{"compound": "tetragonal YLaO₂Te", "space_group": "I4mm, No. 107", "system": "ε_biax = -2.4% in the (001) plane", "method": "r2SCANh", "calculated band gap [eV]": 2.48}
{"compound": "K4CdCl6", "space_group": "R-3c", "system": "+3% biaxial strain in the (0001) plane, other dimensions held", "method": "evGW0@r2SCAN", "calculated band gap [eV]": 7.17}